{"formula": "amorphous InGaZnO4 quenched at 270 K/ps", "case": "H atom (neighbours Ga at 1.53 Å (which has 3 O); nearest O at 2.58 and 2.63 Å) at an O vacancy holding one H (charge +1; as H on metal; the missing O was bonded to 1 In and 3 Zn; nearest metals Zn at 1.9 Å, Zn at 2.3 Å, In at 2.6 Å, Zn at 2.9 Å and Ga at 3.2 Å)", "xc": "r2SCAN", "remark": "such values missed their lab check, which had only other elements; a learned potential made the glass; includes a lasting rearrangement of the glass", "nuclear quadrupole coupling constant C_Q of ²H [MHz]": 0.089, "EFG asymmetry parameter η": 0.01}